Calculated properties

La4MgAg5 [P4/mmm, no. 123] by r2SCAN => colour CIELAB (L*) 81, colour CIELAB (a*) 0.00, colour CIELAB (b*) 7, colour CIELAB (C*) 7